DFT results

A vanadium atom occupying a Si lattice site in 3C-silicon carbide (q = +1, no scattering by free electrons or holes) was studied in r²SCAN + T-matrix and Boltzmann transport (remark: this method missed its lab check on dopants that give free carriers; the defect's scattering is probably a little low; may not be converged in the phonon mesh), where its lattice thermal conductivity at room temperature for a defect concentration of 1 × 10¹⁷ cm⁻³ equals 504 W/mK, its phonon thermal conductivity at room temperature and a defect density of 1 × 10¹⁸ cm⁻³ equals 497 W/mK, its κ_ph (T = 300 K, n_def = 1 × 10¹⁹ cm⁻³) equals 444 W/mK, its phonon thermal conductivity at room temperature and a defect density of 1 × 10²⁰ cm⁻³ equals 289 W/mK and its phononic thermal conductivity at room temperature with 1 × 10²¹ defects per cubic centimetre equals 135 W/mK.